1. LaYSc2O6 (space group I-42m): GGA-PBEsol volumetric mass density 5.471 g/cm^3, average nearest-neighbor distance 2.117 Å, cell length a 5.597 Å, lattice constant c 8.017 Å, average distance from Sc to its 6 nearest neighbors 2.057 Å